Simulation summary

When MnCo2Cu4Pt (Fmm2) is calculated with r2SCAN, the density is 10.47 g/cm³, the mean distance to the nearest neighbour is 2.550 Å, the lattice constant a is 5.122 Å, the lattice constant b is 8.515 Å, the lattice constant c is 9.049 Å and the mean distance from the Cu site to its 12 nearest neighbours is 2.593 Å.